BaIrAl$_{4}$Si$_{2}$ (No. 123) was studied in r²SCAN, where its bulk modulus equals 96 GPa.